First-principles data

When Cs4Sb3As2P in Cm is calculated with GGA-PBE, the density is 3.822 g/cm³, the mean distance to the nearest neighbour is 3.031 Å, the lattice constant a is 10.05 Å, the lattice constant b is 11.09 Å, the lattice constant c is 9.768 Å and the β of the conventional cell is 120.7 °.

We ran GGA-PBEsol on the neutral aluminum vacancy in Al2Ru in I4/mmm, no. 139 (27 atoms per supercell) and found that its calculated gap between filled and empty levels is 0.000 eV.